DFT results

tetragonal Zr2TiNi4Sb4 (I-42m, no. 121) by r²SCAN shifted to the HSE06 gap → n(E ⊥ c) at 589 nm 4.68, nc(589 nm) 4.59
La2Ir4AgGe3 (P-4m2), 193Ir Mössbauer spectrum by r²SCAN → mean IS (vs. metallic Ir) 0.16 mm/s
orthorhombic ScFeGa (Imma, no. 74) by r²SCAN → elastic tensor component C44 65.3 GPa, elastic tensor component C55 66.3 GPa, elastic tensor component C66 52.5 GPa
KCoCrF6 (P-1) by r²SCAN+U → average QTAIM charge of K 0.93 e, average QTAIM charge of Co 1.56 e, average QTAIM charge of Cr 2.07 e, average QTAIM charge of F -0.76 e